First-principles data

polar orthorhombic (Pca21) Hf0.5Zr0.5O2 with Y on 3.12% of the cation sites, Ga on 3.12% of the cation sites and compensating vacancies on 1.56% of the O sites, stress-free, one quasi-random Hf15Zr15YGaO63 cell, uniform polarization reversal through the tetragonal structure by PBEsol (remark: not checked against measurements) => ferroelectric switching barrier 40.2 meV per formula unit, reaction energy of polarization switching, E$_{final}$ − E$_{initial}$, without dopant rearrangement 21.5 meV per formula unit, spontaneous polarization P$_{s}$ (half the switched charge along c) 48.5 μC/cm2
wurtzite AlN containing 25 at.% scandium relative to total cations, (0001)-oriented film at +1% biaxial strain, single Al$_{36}$Sc$_{12}$N$_{48}$ special quasirandom structure, lowest unconstrained polarization-switching path found for 48 formula units by r2SCAN (remark: not checked against measurements) => ferroelectric switching barrier 69.3 meV per formula unit
wurtzite AlN containing 33.3 at.% gadolinium relative to total cations, no applied stress, one quasirandom Al$_{32}$Gd$_{16}$N$_{48}$ supercell, lowest-energy route found for polarity inversion of 48 f.u., path unconstrained by r2SCAN (remark: not checked against measurements) => ferroelectric switching barrier 21.4 meV per formula unit
polar orthorhombic (Pca2_1) Hf$_{0.5}$Zr$_{0.5}$O$_{2}$, V on 12.5% of cation sites, compensating cation vacancies on 3.12% of cation sites, no applied stress, one quasirandom Zr$_{14}$Hf$_{13}$V$_{4}$O$_{64}$ supercell, lowest-energy route found for polarity inversion of 32 f.u., path unconstrained by LDA (remark: not checked against measurements) => ferroelectric switching barrier 30.9 meV per formula unit
wurtzite GaN containing 4.17 at.% ytterbium relative to total cations, zero external stress, single Ga$_{46}$Yb$_{2}$N$_{48}$ SQS cell, concerted ferroelectric switching via layered hexagonal geometry by HSE06 on r²SCAN+rVV10 geometries (remark: not checked against measurements) => ferroelectric switching barrier 455.7 meV per formula unit
Sn-doped polar orthorhombic (Pca2_1) HfO$_{2}$ with Sn on 6.25% of the cation sites and uncompensated vacancies on 1.56% of the O sites, stress-free, single Hf$_{30}$Sn$_{2}$O$_{63}$ special quasirandom structure, collective polarization reversal through the Pbcm intermediate with oxygen crossing the cation planes by HSE06 on r²SCAN+rVV10 geometries (remark: not checked against measurements) => ferroelectric switching barrier 185.3 meV per formula unit
wurtzite Ga$_{0.75}$Sc$_{0.25}$N containing 8.33 at.% gadolinium relative to total cations, no applied stress, one quasirandom Ga$_{32}$Sc$_{12}$Gd$_{4}$N$_{48}$ supercell, lowest-energy route found for polarity inversion of 48 f.u., path unconstrained by r2SCAN (remark: not checked against measurements) => ferroelectric switching barrier 74.6 meV per formula unit
polar o-HfO$_{2}$ with 6.25% of the cations replaced by Ce, (001) film, +2% biaxial strain, Hf$_{30}$Ce$_{2}$O$_{64}$ SQS cell, homogeneous polarization switching with polar and spacer layers interchanged by r²SCAN+rVV10 (remark: not checked against measurements; the path passes a structure below both polar states) => ferroelectric switching barrier 18.6 meV per formula unit